Computed values

tetrataenite (FeNi), (1 0 1) slab, 10.1 Å thick film | PW91 | electronic density of states near the Fermi level (within about 0.2 eV): 0.832 states/eV per atom | spin polarization near the Fermi level: -63.10 % | largest local magnetic moment (spin contribution): 2.814 μB